When the reaction Ta(NH2)Cl* → Ta(HCl)(NH)* on N-terminated ε-TaN(10-11) is calculated with rev-vdW-DF2, the nitrogen-hydrogen distance in the activated complex (bond being broken) is 2.11 Å, the forming Cl-H bond distance at the TS is 1.33 Å, the rigid-slab imaginary frequency at the first-order saddle point, given as a positive number is 424 1/cm, the total net Bader charge of the adsorbed species in the TS geometry is 0.46 e and the ZPE correction to the forward barrier is -0.19 eV.
When the reaction Ti(CH3CH(CH3)O)4(NH2)* → Ti(CH3CH(CH3)O)4(NH)* + H* on N/Ti-terminated TiN(100) is calculated with rev-vdW-DF2, the nitrogen-hydrogen distance in the activated complex (bond being broken) is 1.44 Å, the rigid-slab imaginary frequency at the first-order saddle point, given as a positive number is 1331 1/cm, the total net Bader charge of the adsorbed species in the TS geometry is -1.01 e and the ZPE correction to the forward barrier is -0.17 eV.
When the reaction CNH2* → CNH* + H* on Mo(321) is calculated with rev-vdW-DF2, the nitrogen-hydrogen distance in the activated complex (bond being broken) is 1.42 Å, the rigid-slab imaginary frequency at the first-order saddle point, given as a positive number is 1319 1/cm, the total net Bader charge of the adsorbed species in the TS geometry is -1.10 e and the ZPE correction to the forward barrier is -0.24 eV.
We ran rev-vdW-DF2 on the splitting of surface-bound MoO(NH2) into surface-bound MoO(NH) and one hydrogen adatom on the (001) face of beta-Mo2N terminated by molybdenum and nitrogen (remark: the program warned about an electronic state) and found that its nitrogen-hydrogen distance in the activated complex (bond being broken) is 1.45 Å, its rigid-slab imaginary frequency at the first-order saddle point, given as a positive number is 1308 1/cm, its total net Bader charge of the adsorbed species in the TS geometry is -0.89 e and its ZPE correction to the forward barrier is -0.18 eV.